Relaxed structures from a DFT study of the step O-H* + SiMe3(NC4H8) → O-SiMe2(NC4H8)* + CH4 on amorphous SiO2 with 4.1 OH per nm²

They can include metastable forms, forms that only their symmetry keeps from distorting, and reference structures, such as a clean host or a free molecule. Many lattices were held, and may come from another functional. Learned potentials proposed many of the starting structures, and made any amorphous part.

A slab (6 C, 25 H, 1 N, 60 O and 30 Si atoms), relaxed in r2SCAN+rVV10 with the first 34 atoms held:
122
Lattice="12.0481 0 0 -0.1842 12.0409 0 0 0 23" pbc="T T F"
H 6.495 8.504 4.75
H 5.891 4.253 4.939
H 1.397 2.37 4.971
H 11.44 11.547 4.986
O 0.269 11.591 5.368
O 0.771 2.226 5.683
O 8.161 3.645 5.842
H 10.633 4.226 5.962
Si 6.606 3.958 6.186
Si 6.571 8.685 6.199
Si 0.771 0.764 6.404
O 7.192 10.182 6.494
H 2.94 4.14 6.634
Si 9.444 3.98 6.777
O 7.549 7.546 6.842
O 5.076 8.57 6.836
O 5.941 2.668 6.897
O 2.237 0.405 6.96
O 6.488 5.182 7.231
O 9.145 0.083 7.454
O 11.695 0.874 7.534
O 9.067 5.368 7.56
O 3.884 10.753 7.625
O 9.703 2.679 7.701
Si 7.654 6.183 7.718
Si 7.948 10.878 7.75
Si 3.326 0.06 8.097
Si 10.2 1.178 8.051
Si 4.285 9.267 8.062
O 8.806 9.659 8.397
O 2.968 8.441 8.585
O 6.863 11.426 8.851
O 5.329 9.28 9.312
O 2.308 11.819 9.435
Si 3.015 4.288 8.073
O 2.997 5.883 8.21
O 4.47 1.165 8.41
Si 5.364 2.516 8.418
O 4.383 3.749 8.742
O 1.803 3.554 8.866
O 7.32 6.416 9.287
Si 2.842 7.019 9.316
O 6.531 2.62 9.55
O 10.354 1.099 9.654
O 1.388 6.8 10.007
Si 9.188 9.476 9.972
O 11.734 3.285 10.294
O 4.127 7.023 10.322
O 10.665 10.01 10.289
Si 1.304 3.301 10.387
O 9.039 3.188 10.515
O 8.998 7.96 10.462
Si 7.099 11.495 10.456
Si 10.451 2.375 10.658
Si 7.656 7.077 10.718
Si 4.958 8.394 10.658
O 7.965 0.864 10.794
Si 7.608 2.439 10.753
Si 2.004 0.27 10.893
O 8.16 10.357 10.859
O 1.946 1.907 10.959
O 0.333 11.769 11.149
O 6.402 7.987 11.242
O 1.739 4.578 11.328
Si 1.183 6.114 11.469
O 5.848 11.337 11.47
O 3.967 9.251 11.598
Si 11.402 10.582 11.61
O 7.949 6.044 11.918
O 2.758 11.615 12.026
O 11.737 6.074 12.098
O 10.717 1.855 12.155
O 0.167 9.309 12.191
O 7.109 2.78 12.253
O 1.966 7.178 12.431
Si 3.36 10.26 12.709
O 10.354 11.269 12.669
Si 1.152 8.421 13.136
Si 5.937 11.294 13.123
H 1.067 3.145 13.168
H 8.011 10.45 13.248
Si 10.289 0.748 13.25
H 3.318 3.886 13.486
Si 8.276 6.449 13.476
O 9.752 7.146 13.491
O 8.734 1.012 13.589
Si 7.348 1.89 13.619
Si 11.222 6.489 13.613
O 2.273 9.475 13.633
O 7.128 10.293 13.607
O 6.205 0.75 13.691
O 4.562 10.679 13.689
H 7.063 8.332 13.87
H 1.655 1.721 14.017
C 1.518 2.806 14.101
O 7.156 7.4 14.12
O 0.188 7.65 14.195
C 2.84 3.519 14.397
O 8.381 5.097 14.38
O 11.198 0.941 14.554
H 9.316 4.928 14.629
O 11.092 5.196 14.563
H 11.714 4.377 14.726
H 7.518 3.744 14.796
H 2.001 5.48 14.819
H 3.54 2.836 14.888
O 7.216 2.816 14.913
N 0.588 3.166 15.221
C 2.44 4.634 15.361
Si 11.709 1.805 15.854
H 3.274 5.014 15.953
H 9.567 2.991 16.203
C 1.373 3.958 16.211
H 1.642 0.378 16.266
H 0.715 4.663 16.726
C 0.751 0.666 16.832
C 10.281 2.452 16.831
H 1.848 3.312 16.963
H 0.022 11.79 17.074
H 9.733 1.633 17.307
H 10.616 3.13 17.621
H 1.08 1.112 17.774

A slab (6 C, 25 H, 1 N, 60 O and 30 Si atoms), relaxed in rev-vdW-DF2 with the first 34 atoms held:
122
Lattice="12.0481 0 0 -0.1842 12.0409 0 0 0 23" pbc="T T F"
H 6.495 8.504 4.75
H 5.891 4.253 4.939
H 1.397 2.37 4.971
H 11.44 11.547 4.986
O 0.269 11.591 5.368
O 0.771 2.226 5.683
O 8.161 3.645 5.842
H 10.633 4.226 5.962
Si 6.606 3.958 6.186
Si 6.571 8.685 6.199
Si 0.771 0.764 6.404
O 7.192 10.182 6.494
H 2.94 4.14 6.634
Si 9.444 3.98 6.777
O 7.549 7.546 6.842
O 5.076 8.57 6.836
O 5.941 2.668 6.897
O 2.237 0.405 6.96
O 6.488 5.182 7.231
O 9.145 0.083 7.454
O 11.695 0.874 7.534
O 9.067 5.368 7.56
O 3.884 10.753 7.625
O 9.703 2.679 7.701
Si 7.654 6.183 7.718
Si 7.948 10.878 7.75
Si 3.326 0.06 8.097
Si 10.2 1.178 8.051
Si 4.285 9.267 8.062
O 8.806 9.659 8.397
O 2.968 8.441 8.585
O 6.863 11.426 8.851
O 5.329 9.28 9.312
O 2.308 11.819 9.435
Si 3 4.284 8.075
O 2.934 5.889 8.199
O 4.475 1.168 8.431
Si 5.366 2.531 8.433
O 4.386 3.779 8.765
O 1.79 3.517 8.862
O 7.309 6.4 9.302
Si 2.821 7.019 9.331
O 6.537 2.641 9.572
O 10.354 1.099 9.67
O 1.36 6.829 10.046
Si 9.203 9.463 9.979
O 11.733 3.308 10.321
O 4.13 6.993 10.327
O 10.691 10.005 10.294
Si 1.314 3.298 10.408
O 9.025 7.934 10.474
Si 7.1 11.489 10.472
O 9.037 3.213 10.558
Si 10.451 2.379 10.688
Si 7.664 7.059 10.743
Si 4.956 8.382 10.667
O 7.966 0.866 10.835
Si 7.599 2.452 10.797
Si 2.027 0.263 10.918
O 8.17 10.345 10.88
O 1.97 1.909 10.999
O 0.348 11.762 11.199
O 1.773 4.58 11.348
O 6.409 7.989 11.27
Si 1.182 6.114 11.513
O 5.845 11.317 11.501
O 3.941 9.228 11.613
Si 11.404 10.568 11.649
O 7.947 6.024 11.961
O 2.798 11.624 12.063
O 10.739 1.86 12.196
O 11.73 6.054 12.153
O 0.15 9.276 12.244
O 7.082 2.795 12.304
O 1.984 7.161 12.496
O 10.335 11.255 12.71
Si 3.372 10.245 12.751
H 1.1 3.188 13.233
Si 1.152 8.406 13.205
Si 5.963 11.27 13.166
Si 10.297 0.751 13.301
H 8.064 10.434 13.273
Si 8.26 6.439 13.535
H 3.363 3.923 13.568
O 9.745 7.149 13.56
O 6.193 0.736 13.747
O 8.739 1.035 13.656
Si 7.33 1.901 13.682
Si 11.217 6.464 13.686
O 2.268 9.484 13.699
O 7.178 10.277 13.652
O 4.593 10.624 13.744
H 7.061 8.341 13.941
H 1.687 1.739 14.066
C 1.552 2.831 14.168
O 7.122 7.391 14.179
O 0.197 7.627 14.285
O 8.375 5.079 14.448
C 2.88 3.538 14.479
O 11.23 0.922 14.606
O 11.077 5.155 14.631
H 9.328 4.91 14.686
H 11.733 4.329 14.815
H 7.499 3.757 14.876
H 2.055 5.509 14.937
H 3.585 2.837 14.958
O 7.172 2.823 14.991
N 0.615 3.175 15.297
C 2.483 4.639 15.467
Si 11.758 1.773 15.925
H 3.325 5 16.076
H 1.734 0.354 16.246
H 9.575 2.895 16.344
C 1.403 3.956 16.304
C 0.849 0.62 16.848
H 0.74 4.663 16.828
C 10.334 2.38 16.953
H 1.873 3.294 17.058
H 0.132 11.724 17.083
H 9.832 1.535 17.452
H 10.676 3.077 17.736
H 1.2 1.05 17.799

A slab (6 C, 25 H, 1 N, 60 O and 30 Si atoms), relaxed in PBEsol with the first 34 atoms held:
122
Lattice="12.0481 0 0 -0.1842 12.0409 0 0 0 23" pbc="T T F"
H 6.495 8.504 4.75
H 5.891 4.253 4.939
H 1.397 2.37 4.971
H 11.44 11.547 4.986
O 0.269 11.591 5.368
O 0.771 2.226 5.683
O 8.161 3.645 5.842
H 10.633 4.226 5.962
Si 6.606 3.958 6.186
Si 6.571 8.685 6.199
Si 0.771 0.764 6.404
O 7.192 10.182 6.494
H 2.94 4.14 6.634
Si 9.444 3.98 6.777
O 7.549 7.546 6.842
O 5.076 8.57 6.836
O 5.941 2.668 6.897
O 2.237 0.405 6.96
O 6.488 5.182 7.231
O 9.145 0.083 7.454
O 11.695 0.874 7.534
O 9.067 5.368 7.56
O 3.884 10.753 7.625
O 9.703 2.679 7.701
Si 7.654 6.183 7.718
Si 7.948 10.878 7.75
Si 3.326 0.06 8.097
Si 10.2 1.178 8.051
Si 4.285 9.267 8.062
O 8.806 9.659 8.397
O 2.968 8.441 8.585
O 6.863 11.426 8.851
O 5.329 9.28 9.312
O 2.308 11.819 9.435
Si 3.017 4.292 8.087
O 2.986 5.898 8.193
O 4.473 1.168 8.413
Si 5.368 2.524 8.427
O 4.398 3.771 8.767
O 1.809 3.561 8.902
O 7.313 6.397 9.298
Si 2.84 7.017 9.332
O 6.535 2.612 9.568
O 10.365 1.094 9.661
O 1.386 6.788 10.036
Si 9.187 9.46 9.98
O 11.731 3.307 10.307
O 4.131 7.008 10.342
O 10.674 9.994 10.297
Si 1.306 3.307 10.43
O 9.041 3.203 10.537
O 9.015 7.932 10.459
Si 7.103 11.49 10.469
Si 10.454 2.377 10.668
Si 7.661 7.059 10.738
Si 4.961 8.391 10.667
O 8.004 0.853 10.805
Si 7.615 2.429 10.773
Si 2.01 0.265 10.906
O 8.152 10.332 10.889
O 1.948 1.907 11.008
O 0.33 11.764 11.152
O 6.41 7.989 11.261
O 1.735 4.565 11.409
Si 1.177 6.118 11.517
O 5.851 11.372 11.507
O 3.981 9.25 11.63
Si 11.416 10.558 11.626
O 7.942 6.031 11.955
O 11.723 6.115 12.127
O 2.762 11.615 12.052
O 10.745 1.851 12.17
O 0.193 9.29 12.208
O 7.1 2.764 12.277
O 1.999 7.162 12.485
Si 3.368 10.258 12.746
O 10.375 11.242 12.71
Si 1.161 8.402 13.184
H 7.995 10.383 13.19
Si 5.95 11.308 13.168
Si 10.312 0.735 13.259
Si 8.288 6.461 13.52
O 9.743 7.226 13.493
O 8.759 0.989 13.627
H 1.304 3.604 13.601
O 7.133 10.274 13.64
Si 7.381 1.903 13.662
Si 11.194 6.49 13.671
O 2.284 9.472 13.69
O 4.561 10.702 13.743
O 6.226 0.76 13.786
H 7.058 8.337 13.93
O 7.139 7.389 14.179
H 1.686 2.015 14.302
O 0.194 7.652 14.264
O 8.479 5.112 14.425
C 1.559 3.084 14.539
H 3.483 4.121 14.485
O 11.256 0.952 14.562
H 9.498 5.007 14.603
O 11.04 5.19 14.588
H 7.699 3.815 14.759
O 7.332 2.881 14.932
H 11.765 4.071 15.009
C 2.776 3.702 15.218
N 0.404 3.285 15.493
H 1.859 5.647 15.569
H 3.323 2.943 15.805
Si 11.609 1.73 15.959
C 2.167 4.752 16.14
H 1.746 0.583 16.32
H 9.314 2.616 16.307
C 0.936 4.044 16.679
C 0.794 0.682 16.868
C 10.106 2.17 16.935
H 2.848 5.078 16.942
H 0.147 4.723 17.037
H 0.189 11.708 16.976
H 9.684 1.257 17.39
H 1.208 3.34 17.487
H 10.344 2.871 17.753
H 1.013 1.059 17.88
